Crystal; Case; Functional; Remark; Result
polar orthorhombic (Pca21) Hf0.5Zr0.5O2 with Sc on 12.5% of the cation sites and compensating vacancies on 3.12% of the O sites; (111) film at 0% biaxial strain, one quasi-random Hf14Zr14Sc4O62 cell; r2SCAN+rVV10; not checked against measurements; "a-axis lattice constant 5.214 Å; b-axis lattice constant 5.048 Å; lattice constant c 5.089 Å"
polar orthorhombic (Pca21) ZrO2 with Ti on 6.25% of the cation sites; (111) film at -3% biaxial strain, one quasi-random Zr30Ti2O64 cell; r²SCAN; not checked against measurements; "a-axis lattice constant 5.208 Å; b-axis lattice constant 5.000 Å; lattice constant c 5.032 Å"
planar-constrained layered hexagonal phase of Al0.75Sc0.25N with 4.17% of the cations replaced by Be and 4.17% of the anions by O; stress-free, one quasi-random Al34Sc12Be2N46O2 cell; GGA-PBEsol; not checked against measurements; "a-axis lattice constant 3.390 Å; lattice constant c 4.242 Å"
layered hexagonal Al0.75Sc0.25N doped with 8.33 cat% Y, held flat; clamped to the wurtzite phase's (0001) plane at +1% biaxial strain, one quasi-random Al32Sc12Y4N48 cell; GGA-PBEsol; not checked against measurements; "a-axis lattice constant 3.323 Å; lattice constant c 4.490 Å"
polar orthorhombic (Pca21) Hf0.5Zr0.5O2 with La on 6.25% of the cation sites and compensating vacancies on 1.56% of the O sites; (111) film at +2% biaxial strain, one quasi-random Hf15Zr15La2O63 cell; r2SCAN+rVV10; not checked against measurements; "a-axis lattice constant 5.323 Å; b-axis lattice constant 5.109 Å; lattice constant c 5.141 Å"
polar orthorhombic (Pca21) Hf0.5Zr0.5O2 with Ge on 6.25% of the cation sites; (001) film at -3% biaxial strain, one quasi-random Hf15Zr15Ge2O64 cell; r²SCAN; not checked against measurements; "a-axis lattice constant 5.143 Å; b-axis lattice constant 4.878 Å; lattice constant c 5.174 Å"
In-substituted wurtzite AlN (25% of all cation sites) with substitution limited to every second c-plane cation layer; stress-free, Al36In12N48 cell; r²SCAN; not checked against measurements; "a-axis lattice constant 3.210 Å; lattice constant c 5.200 Å"
wurtzite Al0.83Sc0.17N alloyed with Lu at 8.33% of the cation sites; stress-free, one quasi-random Al36Sc8Lu4N48 cell; r2SCAN+rVV10; not checked against measurements; "a-axis lattice constant 3.235 Å; lattice constant c 5.021 Å"
Ca-doped wurtzite Al0.67Sc0.33N with 6.25% cation substitution and compensating N vacancies on 2.08% of N sites; stress-free, one quasi-random Al29Sc16Ca3N47 cell; r²SCAN; not checked against measurements; "a-axis lattice constant 3.320 Å; lattice constant c 4.986 Å"
rocksalt-structured MgO/BeO superlattice with (110) interfaces; 1 and 1 cation planes in turn, stress-free, space group P21, pseudocubic axes a ≤ b; r2SCAN+rVV10; "not checked against measurements; the rock-salt cell is probably only metastable"; "a-axis lattice constant 4.211 Å; b-axis length 4.217 Å; lattice parameter c 4.076 Å; volume per formula unit 18.08 Å^3; largest absolute difference between a cell angle and 90° 2.4 degrees"
wurtzite GaN alloyed with Y at 8.33% of the cation sites; (0001) film at 0% biaxial strain, one quasi-random Ga44Y4N48 cell; GGA-PBEsol; not checked against measurements; "a-axis lattice constant 3.236 Å; lattice constant c 5.219 Å"
layered hexagonal (held flat) GaN with Mg on 25% of the cation sites and Zr on 25% of the cation sites; stress-free, one quasi-random Ga24Mg12Zr12N48 cell; r²SCAN; not checked against measurements; "a-axis lattice constant 3.508 Å; lattice constant c 4.577 Å"